Calculated properties

- tetragonal NiCoFe2 (P4/mmm): MEAM (force field) modulus of rigidity (Hill average) 57.41 GPa, Young's modulus (Voigt–Reuss–Hill average) 156.9 GPa, elastic constant C11 211.6 GPa, elastic constant C12 191.9 GPa, elastic constant C13 183.5 GPa, elastic constant C33 226.5 GPa
- orthorhombic ordered AuIn0.5Al1.5 (Fmm2): MACE-MPA-0 (machine-learned potential) modulus of rigidity (Hill average) 16.65 GPa, Young's modulus (Voigt–Reuss–Hill average) 46.87 GPa